Q: What does one-shot HSE06 on r2SCAN+rVV10 orbitals and geometries give for a free-standing (100) film of 6 cation layers cut from antipolar orthorhombic (Pbca) HfO2 (indexed on a 10.0 × 5.2 × 5.0 Å cell, with 1 H2O taken up on each face per 26 Å² cell) (remark: the same calculation in r2SCAN+rVV10 missed its lab check)?
A: The surface formation energy (mean of both faces, relative to the crystal and free H2O at 0 K) is 0.85 J m-2 and the adsorption energy per H2O relative to the bare film (negative if favorable) is -1.824 eV.

Q: What does r2SCAN+rVV10 give for a β-Ga2O3(001) slab in vacuum (8 cation layers, bulk space group C2/m) (pristine surface, indexed using lattice parameters 12.2, 3.0 and 5.8 Å) (remark: not checked against measurements)?
A: The surface formation energy (mean of both faces) is 1.87 J m-2, the energy relative to the bulk β (C2/m) phase is 272.3 meV per cation and the abs. face-to-face vacuum-level offset is 0.00 eV.

Q: What does PBEsol give for the (2 -1 1) face of cubic NiAl [Pm-3m] (unreconstructed, vicinal to Al-ended (100), second lowest-energy edge termination in PBEsol at midway chemical potentials, whose least coordinated atom is Ni with 8 neighbours, with 1 fewer Al atom per period than the crystal and its terraces would have) (remark: not checked against measurements)?
A: The surface formation energy (chemical potentials midway between the pure elements' limits) is 2.19 J m-2.

Task: estimate the r2SCAN on r2SCAN+rVV10 geometries result for a free-standing (001) film of 7 cation layers cut from tetragonal (P42/nmc) Hf0.5Zr0.5O2 (indexed on a 3.6 × 3.6 × 5.2 Å cell, Hf and Zr in alternate planes, bare) (remark: not checked against measurements).
Answer: surface formation energy (mean of both faces) 1.43 J m-2, ΔE_tot w.r.t. the bulk P21/c phase 439.7 meV per cation, bulk energy difference ΔE, parent phase minus monoclinic (P21/c) phase 113.7 meV per cation and abs. face-to-face vacuum-level offset 0.01 eV